Q: What does PET-MAD-S 1.6 (machine-learned potential) give for AcGaF6 in R-3m?
A: The shear modulus (Hill average) is 52.14 GPa, the Young's modulus (Hill average) is 134.4 GPa, the elastic constant C11 is 178.4 GPa, the elastic constant C12 is 70.83 GPa, the elastic constant C13 is 56.77 GPa and the elastic constant C33 is 230.7 GPa.

Q: What does SevenNet-l3i5 (machine-learned potential) give for InSc2Y3N6 in Pmm2, No. 25?
A: The shear modulus (Hill average) is 98.81 GPa, the Young's modulus (Hill average) is 247.3 GPa, the highest zone-centre vibration of the computed cell is 567.9 cm⁻¹, the energy of mixing from YScN2 and YInN2 in the Pmmm structure is 8.194 meV/atom, the Poisson's ratio (Hill average) is 0.251 and the longitudinal speed of sound in a polycrystal is 7.226 km/s.

Q: What does HSE06 give for CsI2 in C2/m?
A: The shear modulus (Hill average) is 2.02 GPa, the Young's modulus (Hill average) is 5.49 GPa, the Poisson's ratio (Hill average) is 0.360, the longitudinal speed of sound in a polycrystal is 1.603 km/s, the transverse speed of sound in a polycrystal is 0.750 km/s and the elastic Debye temperature is 64.37 K.

Task: estimate the PET-OMat-S (machine-learned potential) result for AgAuZr6 in I4/mmm, No. 139.
Answer: shear modulus (Hill average) 39.54 GPa, Young's modulus (Hill average) 104.8 GPa, elastic constant C11 136.1 GPa, elastic constant C12 69.49 GPa, elastic constant C13 93.16 GPa and elastic constant C33 119.0 GPa